| compound | space group | functional | result | measured |
|---|---|---|---|---|
| PRu2Si | Pmc21 | DFT (r2SCAN) | theoretical density 8.15 g/cm^3; decomposition energy (negative if stable) 16 meV/atom; cohesive energy (E_coh) 5.80 eV per atom; electronic density of states at the Fermi level N(E_F) 0.38 per eV per atom | - |
| Rb3(BF4)(BH4)2 | Imm2 | r2SCAN+D3 | theoretical density 2.38 g/cm^3; decomposition energy (negative if stable) 15 meV/atom | - |
| As4Cd2GeSi3 | P1 | DFT (r2SCAN) | theoretical density 4.83 g/cm^3; decomposition energy (negative if stable) 50 meV/atom; cohesive energy (E_coh) 3.26 eV per atom | - |
| CdGeLi2O4 | Pmn21 | DFT (r2SCAN) | theoretical density 4.70 g/cm^3; decomposition energy (negative if stable) -23 meV/atom; cohesive energy (E_coh) 4.37 eV per atom | - |
| ThGa2 | I41/amd | DFT (r2SCAN) | theoretical density 9.27 g/cm^3; decomposition energy (negative if stable) -102 meV/atom; cohesive energy (E_coh) 4.61 eV per atom; electronic density of states at the Fermi level N(E_F) 0.13 per eV per atom | - |
| RbAlCl4 | Pnma | r2SCAN+rVV10 | theoretical density 2.41 g/cm^3; decomposition energy (negative if stable) -99 meV/atom; cohesive energy (E_coh) 3.74 eV per atom | - |
| γ-Li3N | - | r2SCAN+rVV10 | theoretical density 1.90 g/cm^3; decomposition energy (negative if stable) 135 meV/atom; cohesive energy (E_coh) 2.74 eV per atom | Li3N (hexagonal, P6/mmm): density = 1.27 g/cm³ (298 K) |
| Ca2LaPt | Pnma | DFT (PBE) | theoretical density 5.43 g/cm^3; decomposition energy (negative if stable) 33 meV/atom; cohesive energy (E_coh) 3.99 eV per atom; electronic density of states at the Fermi level N(E_F) 1.23 per eV per atom | - |
| F12Mg3Ni2 | R3 | r2SCAN+U | theoretical density 3.72 g/cm^3; decomposition energy (negative if stable) 31 meV/atom | - |
| La2(CN2)3 | C2/m | DFT (r2SCAN) | theoretical density 4.00 g/cm^3; decomposition energy (negative if stable) -335 meV/atom; cohesive energy (E_coh) 6.33 eV per atom | - |
| Li3CrI4Br2 | C2 | r2SCAN+rVV10 | theoretical density 4.37 g/cm^3; decomposition energy (negative if stable) 62 meV/atom; cohesive energy (E_coh) 2.90 eV per atom | - |
| PdSe2 | C2/c | optB86b-vdW | theoretical density 7.22 g/cm^3; decomposition energy (negative if stable) 9 meV/atom; electronic density of states at the Fermi level N(E_F) 0.21 per eV per atom | PdSe2 (distorted pyrite-type orthorhombic, Pbca): density = 6.77 g/cm³ |